Si-H bond oxidation by H₂O₂ together with NH₃ in water, with the Si(OSiH₃)(SiH₃)₂-H cluster representing silicon's native oxide, 3 further explicit waters, etchant at 1 mol/L, its parts already together, multistep oxidation
functional: ωB97M-V/SMD//B3LYP-D4
remark: this method missed its lab check
Gibbs energy of the reactant complex relative to the separated reactants (25 °C): 29.9 kJ/mol
Gibbs energy of the first transition state relative to the separated reactants (Si-O forms and H transfer, 25 °C): 33.1 kJ/mol
Gibbs energy of the intermediate relative to the separated reactants (adduct, 25 °C): 25.9 kJ/mol
Gibbs energy of the product complex relative to the separated reactants (25 °C): -417.1 kJ/mol